Computed values

gas-phase reaction Cu(acac)(NH3) → Cu(acac) + NH3, acac: acetylacetonato
functional: CCSD(T)//PBE0-D3(BJ)
bond dissociation energy at 298 K (as an enthalpy): 119.7 kJ mol⁻¹

the gas-phase reaction WO(OMe)4 → WO(OMe)3 + OMe
functional: ωB97M(2)//PBE0-D3(BJ)
remark: not checked against measurements
bond dissociation energy at 298 K (as an enthalpy): 374.4 kJ mol⁻¹

gas-phase reaction MgCp(SH) → MgCp + SH
functional: r²SCAN-D4//PBE0-D3(BJ)
remark: not checked against measurements
bond dissociation energy at 298 K (as an enthalpy): 346.0 kJ mol⁻¹

the gas-phase reaction SeCl(NHtBu) → SeCl + NHtBu
functional: CCSD(T)//PBE0-D3(BJ)
remark: not checked against measurements
bond dissociation energy at 298 K (as an enthalpy): 250.6 kJ mol⁻¹